Mo(110) (clean surface), surface Mo atom (bonded to 10 Mo, and to 2 C and Pt of the adsorbate; 0.1 Å above the adsorbate-free surface's top heavy atom) beside intact adsorbed Pt(MeCp)Me3, coverage = 0.89/nm2; RPBE ΔSCF on r2SCAN+rVV10 geometries (remark: its lab check passed, but had no case like this; partly dissociated, with a bond stretched by over 18%); core-level Mo 3d5/2 binding energy (from the Fermi level, calibrated to one measured line) 227.95 eV; core-level Mo 3d5/2 binding-energy shift (relative to the substrate's own line) 0.06 eV